{"formula": "Pt₄PdAu", "sg": "P2/m", "xc": "MACE-MPA-0 (machine-learned potential)", "volume [Å³/atom]": 16.0}
{"formula": "LaYIr₂B₂N₂", "sg": "P4mm", "xc": "HSE12s", "density of states within about 0.2 eV of the Fermi level [states/eV per atom]": 0.167}
{"formula": "ZnInGaTeS₃", "sg": "P1", "xc": "PBEsol", "theoretical band gap [eV]": 1.19}
{"formula": "strontium hafnate (SrHfO₃)", "sg": "R3̄c", "xc": "PBEsol", "lowest optical phonon at the zone centre (negative if imaginary) [cm⁻¹]": -41.50}